Relaxed structures from a DFT study of Sn at the coherent interface of Ir(111) with Ru(0001)

They can include metastable forms and reference structures, such as a clean host or a free molecule. Learned potentials proposed many of the starting structures, and made any amorphous part.

A slab (Ir72Ru48Sn), relaxed in r2SCAN with the first 24 atoms held:
121
Lattice="8.1561 4.7089 0 -8.1561 4.7089 0 0 0 32.53" pbc="T T F"
Ru -1.365 2.354 12.793
Ru 1.354 2.354 12.793
Ru 4.073 2.354 12.793
Ru -5.443 4.709 12.793
Ru -2.724 4.709 12.793
Ru -0.005 4.709 12.793
Ru 2.713 4.709 12.793
Ru 5.432 4.709 12.793
Ru 8.151 4.709 12.793
Ru -1.365 7.063 12.793
Ru 1.354 7.063 12.793
Ru 4.073 7.063 12.793
Ir -0.005 1.57 14.965
Ir 2.713 1.569 14.965
Ir -4.083 3.924 14.965
Ir -1.365 3.924 14.965
Ir 1.354 3.924 14.965
Ir 4.073 3.924 14.965
Ir 6.791 3.924 14.965
Ir -2.724 6.278 14.965
Ir -0.005 6.278 14.965
Ir 2.713 6.278 14.965
Ir 5.432 6.278 14.965
Ir 1.354 8.633 14.965
Sn 8.151 4.709 4.366
Ru 2.718 1.572 6.507
Ru -0.006 1.664 6.475
Ru -4.1 3.91 6.502
Ru -1.348 3.918 6.501
Ru 1.334 3.917 6.502
Ru 4.085 3.91 6.501
Ru 6.707 3.876 6.476
Ru -2.73 6.297 6.502
Ru -0.006 6.272 6.507
Ru 2.716 6.296 6.501
Ru 5.426 6.281 6.507
Ru 1.435 8.585 6.475
Ru 4.077 2.357 8.544
Ru -2.725 4.709 8.543
Ru -0.006 4.704 8.544
Ru 2.713 4.708 8.543
Ru 8.15 4.708 8.534
Ru 4.068 7.065 8.544
Ru -1.368 2.357 8.551
Ru 1.356 2.356 8.551
Ru -5.44 4.71 8.551
Ru 5.427 4.71 8.551
Ru -1.367 7.058 8.551
Ru 1.354 7.059 8.551
Ru -0.008 1.562 10.672
Ru 2.711 1.568 10.679
Ru -4.085 3.922 10.677
Ru -1.367 3.924 10.677
Ru 1.352 3.924 10.677
Ru 4.069 3.922 10.677
Ru 6.793 3.925 10.671
Ru -2.728 6.276 10.677
Ru -0.007 6.277 10.679
Ru 2.712 6.276 10.677
Ru 5.43 6.277 10.679
Ru 1.346 8.634 10.672
Ir 1.356 0.785 17.215
Ir -2.722 3.139 17.214
Ir -0.003 3.14 17.215
Ir 2.715 3.139 17.215
Ir 5.433 3.139 17.215
Ir -4.082 5.494 17.215
Ir -1.363 5.494 17.215
Ir 1.356 5.494 17.214
Ir 4.075 5.494 17.215
Ir 6.793 5.494 17.215
Ir -0.003 7.848 17.215
Ir 2.716 7.848 17.215
Ir -0.002 0 19.431
Ir -4.08 2.355 19.432
Ir -1.361 2.355 19.431
Ir 1.357 2.355 19.431
Ir 4.076 2.355 19.432
Ir -5.439 4.709 19.431
Ir -2.721 4.709 19.431
Ir -0.002 4.709 19.432
Ir 2.717 4.709 19.431
Ir 5.435 4.709 19.431
Ir -1.361 7.064 19.431
Ir 1.357 7.064 19.431
Ir -0.002 1.569 21.658
Ir 2.716 1.569 21.658
Ir -4.08 3.923 21.659
Ir -1.362 3.924 21.659
Ir 1.357 3.924 21.659
Ir 4.076 3.923 21.659
Ir 6.794 3.924 21.658
Ir -2.721 6.278 21.659
Ir -0.002 6.278 21.658
Ir 2.716 6.278 21.659
Ir 5.435 6.278 21.658
Ir 1.357 8.633 21.658
Ir 1.357 0.784 23.866
Ir -2.721 3.139 23.866
Ir -0.002 3.139 23.866
Ir 2.717 3.139 23.866
Ir 5.436 3.139 23.866
Ir -4.08 5.493 23.866
Ir -1.361 5.493 23.866
Ir 1.357 5.493 23.866
Ir 4.076 5.493 23.866
Ir 6.795 5.493 23.866
Ir -0.002 7.848 23.866
Ir 2.717 7.848 23.866
Ir -1.361 2.354 26.036
Ir 1.358 2.354 26.036
Ir 4.076 2.354 26.037
Ir -5.439 4.708 26.036
Ir -2.72 4.708 26.036
Ir -0.002 4.708 26.037
Ir 2.717 4.708 26.036
Ir 5.436 4.708 26.036
Ir 8.155 4.708 26.037
Ir -1.361 7.063 26.036
Ir 1.358 7.063 26.036
Ir 4.077 7.063 26.037
